Simulation summary

According to HSE12s, B$_{4}$P$_{3}$Sb (P3m1) (-0.5% uniaxial strain along [1-100]) has a calculated E$_{g}$^dir of 1.926 eV, a strain energy per atom of 0.375 meV per atom and a tension-positive uniaxial stress of -1.844 GPa.

According to DFT (PBEsol), Sr2Ca2Mg2P2BiSb (Cm) has an atomic volume of 28.1 Å3/atom.

At the PET-OMat-S (machine-learned potential) level, Al$_{2}$V (Cmmm) (remark: without LO-TO splitting) shows a highest phonon wavenumber at q = 0 (without LO–TO splitting) of 377 cm^-1.

At the hybrid DFT (HSE06) level, In4Al3P6Sb (Cm) (+3% shear strain between [001] and [010]) shows an average nearest-neighbor distance of 2.437 Å, a minimum first-shell distance around Al of 2.365 Å and a longest Al bond length in the first coordination shell of 2.616 Å.

According to DFT (PBEsol), NiK$_{2}$Br$_{5}$ (I4mm) has an atomic volume of 30.6 Å3/atom.

At the DFT (r2SCAN) level, ZnCd$_{2}$S$_{2}$Se (Imm2) (remark: without LO-TO splitting) shows a highest phonon wavenumber at q = 0 (without LO–TO splitting) of 305 cm^-1.

At the DFT (r2SCAN) level, Zn$_{2}$AuBa (R3m) shows a calculated band gap E$_{g}$ of 0.00 eV.

According to DFT (PBEsol), ordered Cs$_{2}$S$_{0.5}$Se$_{0.5}$ (R-3m) has a low-frequency dielectric constant of 7.0.

According to hybrid DFT (HSE06), ScLu$_{3}$La$_{4}$O$_{12}$ (P-1) has a mean interatomic distance between scandium and its 6 nearest neighbouring atoms of 2.134 Å.

At the GAM level, HgCu$_{2}$SiSe$_{2}$S$_{2}$ (Fmm2) shows an ω$_{max}$(Γ) of the simulation cell of 472.9 cm^-1 and an excess enthalpy over a mechanical mixture of I-42m Cu$_{2}$HgSiS$_{4}$ and I-42m Cu$_{2}$HgSiSe$_{4}$ of 3.432 meV per atom.

At the SevenNet-0 (machine-learned potential) level, GaIn$_{3}$P$_{3}$As (Amm2) (+2% biaxial strain in the (001) plane) (remark: without LO-TO splitting) shows a highest phonon wavenumber at q = 0 (without LO–TO splitting) of 312 cm^-1.

At the DFT (r2SCAN) level, AgPN$_{2}$ (I-42d) (at 4 GPa) (remark: without LO-TO splitting) shows a highest phonon wavenumber at q = 0 (without LO–TO splitting) of 1119 cm^-1.